Computed values

## TaNbRu5Pt in Pmm2, no. 25
PW91 results
density of states within about 0.2 eV of the Fermi level: 0.962 states/eV per atom

## GeSi5C6 in P3m1, no. 156, biaxial ε_∥ = -3%, (0001) plane
GFN1-xTB (tight binding) results
remark: without LO-TO splitting
top optical phonon: 801 cm-1